rhombohedral ordered In₀.₅Ga₀.₅S in R3m, #160 by SevenNet-l3i5+D3(BJ) (machine-learned potential) -> volume per atom 24.0 A^3/atom